DFT results

Within r2SCAN, an O atom (bonded to 2 In, 1 Ga and 1 Zn; 3.86 Å from the defect) at interstitial H (charge +1; as a hydroxyl; nearest metals Ga at 2.3 Å, In at 2.6 Å, Ga at 2.6 Å, Zn at 2.7 Å and Ga at 2.9 Å) in amorphous InGaZnO4 (remark: not checked against measurements; a learned potential made the glass; without the cell's charged background, about 0.2 eV higher per unit of positive charge; with the core hole its sign may differ) is found to have an initial-state contribution to the O 1s binding energy shift from the average over O atoms in the defect-free film of 0.05 eV and a change in the atom's initial-state O 1s binding energy on introducing the defect of 0.14 eV.